Calculated properties

MnCo (R-3m, #166), -1% uniaxial strain along [11-20]
functional: MACE-MPA-0 (machine-learned potential)
strain energy E_s: 0.906 meV/atom
uniaxial stress (tension positive): -2.767 GPa

MgZnCu (Imma, #74), +3.6% uniaxial strain along [100]
functional: PBE
remark: doubtful
strain energy E_s: 7.499 meV/atom

Sc2AlGaO6 (R3, #146), -1.2% biaxial strain in the (0001) plane
functional: PBE
strain energy E_s: 4.219 meV/atom
avg. in-plane stress (+ = tension): -5.110 GPa

Sn7Si (P3m1, #156), -0.75% biaxial strain in the (0001) plane
functional: GFN1-xTB (tight binding)
strain energy E_s: 1.388 meV/atom
avg. in-plane stress (+ = tension): -0.811 GPa

GaAlP2 (R3m, #160), +3.6% biaxial strain in the (0001) plane
functional: PBE
strain energy E_s: 29.18 meV/atom
avg. in-plane stress (+ = tension): 5.790 GPa

baddeleyite TiO2, +1.6% biaxial strain in the (001) plane
functional: PET-OMat-S (machine-learned potential)
remark: doubtful: it relaxed to a cell whose proportions differ from the given one's by over 8%
strain energy E_s: -11.41 meV/atom
avg. in-plane stress (+ = tension): -4.330 GPa

NbP (I41md, #109), -3% uniaxial strain along [110]
functional: PET-OMAD-S (machine-learned potential)
strain energy E_s: 15.20 meV/atom
uniaxial stress (tension positive): -10.37 GPa

KLiNb2O6 (R3m, #160), +1.6% biaxial strain in the (0001) plane, other dimensions held
functional: SCAN
strain energy E_s: 3.310 meV/atom
avg. in-plane stress (+ = tension): 2.283 GPa

GaAlN2 (P4/mmm, #123), -3% uniaxial strain along [001], other dimensions held
functional: LDA
strain energy E_s: 11.61 meV/atom
uniaxial stress (tension positive): -15.26 GPa

B1 AgCl, +3% uniaxial strain along [001]
functional: r²SCAN
strain energy E_s: 2.174 meV/atom
uniaxial stress (tension positive): 1.054 GPa

CdZn3S3Se (P3m1), +3% biaxial strain in the (0001) plane
functional: PBEsol
strain energy E_s: 13.96 meV/atom
avg. in-plane stress (+ = tension): 3.534 GPa

HfTi3O8 (P-4m2), +6.75% shear strain between [110] and [001]
functional: PBE
remark: doubtful: the cells may differ in a second way, such as a distortion that only some of them made, so their differences needn't come from the stated change
strain energy E_s: 6.425 meV/atom

SnSi2Ge3 (P3m1, #156), -0.5% uniaxial strain along [0001]
functional: LDA
strain energy E_s: 0.256 meV/atom
uniaxial stress (tension positive): -0.722 GPa

KMo2AgC2 (P-6m2, #187), -0.75% uniaxial strain along [0001]
functional: SevenNet-l3i5 (machine-learned potential)
strain energy E_s: 0.424 meV/atom
uniaxial stress (tension positive): -1.115 GPa

BaCuF4 (Cmc21, #36), +2% uniaxial strain along [100]
functional: PET-OMat-S (machine-learned potential)
strain energy E_s: 0.478 meV/atom
uniaxial stress (tension positive): 0.521 GPa

Cd4SSeTe2 (P3m1), +0.75% biaxial strain in the (0001) plane
functional: MACE-MPA-0 (machine-learned potential)
strain energy E_s: 0.779 meV/atom
avg. in-plane stress (+ = tension): 0.506 GPa